Task: estimate the PBE0-D3(BJ)//ωB97X-D3(BJ) result for the gas-phase electron-impact ion-pair formation SnCl₃(NiPr₂) + e⁻ → SnCl₂(NiPr₂)⁺ (weakly bound complex) + Cl⁻ + e⁻ (remark: not checked against measurements).
Answer: thermochemical threshold at 0 K 5.41 eV